Calculated properties

compound & system & theory & remark & shortest Si-Ti bond length between adsorbate and surface [Å] & shortest Si(ads)–Si(surf) bond [Å] & shortest N-Si bond length between adsorbate and surface [Å] & shortest H-Ti bond length between adsorbate and surface [Å] & largest change in Si-H bond length on adsorption [Å] & largest change in Si-N bond length on adsorption [Å] \\
\hline
SiH2(NHtBu)2 adsorbed on bare C54-TiSi2(001) & molecular adsorption, coverage 0.64 nm⁻² & r2SCAN+rVV10 & the thin slab distorts; the surface is metastable, as it has a lower form; at best metastable, as a reacted form is lower in r2SCAN+rVV10 & 2.87 & 2.39 & 2.05 & 1.91 & 0.169 & 0.119 \\